{"formula": "YLiSe2", "sg": "No. 166", "xc": "r2SCAN+rVV10", "density [g/cm³]": 4.62, "energy above competing phases [meV/atom]": -60, "cohesive energy [eV/atom]": 4.81}
{"formula": "SnPdLa", "sg": "No. 189", "xc": "DFT (PBE)", "density [g/cm³]": 8.28, "energy above competing phases [meV/atom]": -75, "cohesive energy [eV/atom]": 4.64, "states at Fermi level [per eV per atom]": 0.28}
{"formula": "benitoite-type barium zirconium silicate", "xc": "r2SCAN+rVV10", "density [g/cm³]": 3.82, "energy above competing phases [meV/atom]": 0, "cohesive energy [eV/atom]": 6.78, "experiment": "density = 3.82 g/cm³ (bazirite, given as specific gravity)"}
{"formula": "MoW2Te2Se4", "sg": "No. 38", "xc": "r2SCAN+D4", "density [g/cm³]": 7.62, "energy above competing phases [meV/atom]": 53}